Calculated properties

- 10H-silicon carbide (space group P3m1), (10-10) in-plane biaxial strain of +1%, no out-of-plane cell relaxation: DFT-r2SCAN lowest ω_opt(Γ) (< 0 if imaginary) 92.96 cm^-1, relative permittivity εr (electronic contribution, averaged over directions) 6.667, n∞ (orientational average) 2.582; vs observed: unstrained SiC (phase not stated): electronic permittivity 6.7 (table mostly at 300 K); unstrained SiC (wurtzite, P63mc): refractive index 2.648 (at 589.5 nm)
- hexagonal aluminum monosulfide (AlS) (space group P6_3/mmc), using the GaS cell parameters: sX-LDA lowest ω_opt(Γ) (< 0 if imaginary) 28.65 cm^-1
- Ti4RhPd (space group P4/mmm), -3% biaxial strain in the (001) plane: DFT-PBEsol lowest ω_opt(Γ) (< 0 if imaginary) 96.82 cm^-1
- tetragonal BaPt2Zn2 (space group I4/mmm), pressure: 3 GPa: HISS lowest ω_opt(Γ) (< 0 if imaginary) 63.21 cm^-1
- tetragonal LaAu2Zn2 (space group I4/mmm), uniaxial strain ∥ [001]: +0.5%: DFT-r2SCAN lowest ω_opt(Γ) (< 0 if imaginary) 51.46 cm^-1
- orthorhombic SrAu2AgGe (space group Imm2): DFT-PBEsol lowest ω_opt(Γ) (< 0 if imaginary) 34.54 cm^-1
- monoclinic ordered ZnS0.4Se0.2Te0.4 (space group Cm), -1% isotropic strain within the (001) plane: Stillinger-Weber (force field) lowest ω_opt(Γ) (< 0 if imaginary) 73.47 cm^-1
- cubic Mg2GeSe4 (space group Fd-3m), pressure: 1.5 GPa: DFT-r2SCAN lowest ω_opt(Γ) (< 0 if imaginary) 65.87 cm^-1
- tetragonal Rh2ZnB2 (space group I4/mmm): DFT-HSE06 lowest ω_opt(Γ) (< 0 if imaginary) 163.7 cm^-1
- tetragonal ZrAuSn2 (space group P4/mmm): PET-MAD-S 1.6 (machine-learned potential) lowest ω_opt(Γ) (< 0 if imaginary) 86.77 cm^-1
- Mg2PtPd (space group I4/mmm): PET-MAD-S 1.6 (machine-learned potential) (remark: doubtful: it relaxed to a cell whose proportions differ from the given one's by over 8%) lowest ω_opt(Γ) (< 0 if imaginary) 109.3 cm^-1
- rhombohedral NaRuF6 (space group R-3): DFT-PBEsol (remark: doubtful: two programs disagree under PBEsol) lowest ω_opt(Γ) (< 0 if imaginary) 41.53 cm^-1
- monoclinic MgRuGe2O6 (space group C2/m), using the MgRuPb2O6 cell parameters: DFT-PBEsol lowest ω_opt(Γ) (< 0 if imaginary) -73.72 cm^-1
- RbAgNa2SeS (space group Imm2): DFT-PBEsol lowest ω_opt(Γ) (< 0 if imaginary) -74.64 cm^-1
- cubic BTaO4 (space group F-43m): DFT (LDA) lowest ω_opt(Γ) (< 0 if imaginary) 39.92 cm^-1, relative permittivity εr (electronic contribution, averaged over directions) 2.668, n∞ (orientational average) 1.633, birefringence Δn (ne − no) 0.000
- ZrV2C2 (space group R-3m), on the lattice of TaV2C2: DFT-PBEsol lowest ω_opt(Γ) (< 0 if imaginary) 156.0 cm^-1
- trigonal SrPbCu2O2Se2 (space group P3m1): r2SCAN+rVV10 lowest ω_opt(Γ) (< 0 if imaginary) 38.59 cm^-1
- trigonal Hf3NbBi2P2 (space group P3m1): DFT-r2SCAN lowest ω_opt(Γ) (< 0 if imaginary) 70.73 cm^-1
- Ag2Ni3Zn (space group P4/mmm): DFT-r2SCAN lowest ω_opt(Γ) (< 0 if imaginary) 89.50 cm^-1
- WC-type NbN (space group P-6m2), -2% uniaxial strain along [11-20]: AM05 lowest ω_opt(Γ) (< 0 if imaginary) 536.4 cm^-1
- layered lithium niobite, -1% isotropic strain within the (10-10) plane: PET-OMat-S+D3(BJ) (machine-learned potential) lowest ω_opt(Γ) (< 0 if imaginary) 66.60 cm^-1
- triclinic CoSnCl5F (space group P1): DFT-PBEsol lowest ω_opt(Γ) (< 0 if imaginary) 78.76 cm^-1
- tetragonal Pb2Fe2OS2F2 (space group I4/mmm): DFT-PBEsol lowest ω_opt(Γ) (< 0 if imaginary) 40.73 cm^-1
- Pb2SnS2Te (space group P3m1): PET-MAD-S 1.6 (machine-learned potential) lowest ω_opt(Γ) (< 0 if imaginary) 29.27 cm^-1